Simulation summary

CHCC* → CH* + C2* on Ru(10-15) by harmonic transition-state theory on r2SCAN+rVV10//rev-vdW-DF2 (remark: the same calculation in rev-vdW-DF2 missed its lab check on barriers) -> log10 of the forward rate constant in s⁻¹ (200 °C) 1.6, log10 of the forward rate constant in s⁻¹ (300 °C) 3.6, log10 of the forward rate constant in s⁻¹ (400 °C) 5.0, log10 of the backward rate constant in s⁻¹ (300 °C, per site at unit coverages) -3.2
decomposition of surface-bound PFO to surface-bound PO and fluorine adatom on Rh(111) by harmonic transition-state theory on optB88-vdW//rev-vdW-DF2 (remark: the same calculation in rev-vdW-DF2 missed its lab check on barriers) -> log10 of the forward rate constant in s⁻¹ (200 °C) 4.6, log10 of the forward rate constant in s⁻¹ (300 °C) 6.2, log10 of the forward rate constant in s⁻¹ (400 °C) 7.3, log10 of the backward rate constant in s⁻¹ (300 °C, per site at unit coverages) 8.5
the reaction CH3C(CH3)NH* → CH3C(CH3)N* + H* on Mo(110) by harmonic transition-state theory on rev-vdW-DF2 (remark: this method missed its lab check on barriers) -> log10 of the forward rate constant in s⁻¹ (200 °C) 8.9, log10 of the forward rate constant in s⁻¹ (300 °C) 9.8, log10 of the forward rate constant in s⁻¹ (400 °C) 10.4, log10 of the backward rate constant in s⁻¹ (300 °C, per site at unit coverages) -0.8, log10 of the reaction probability per collision from the gas (300 °C) 0.0